Simulation summary

Ta2YLaO8 (C2, monoclinic) was studied in PBE, where its calculated band gap equals 4.0 eV.
Within PBE+D3(BJ), SiO2 (silica) (P6222, hexagonal) (under 10 GPa) is found to have a calculated band gap of 5.8 eV. In experiments on SiO2 (quartz, P3121) at ambient pressure, the band gap is 9.0 eV (approximate).
Within RPBE, ordered Na0.5Li0.5TaO3 (R3, rhombohedral) is found to have a calculated band gap of 3.4 eV.
Within revTPSS, Mg2Ba2Li2O5 (P-3m1, trigonal) is found to have a calculated band gap of 1.6 eV.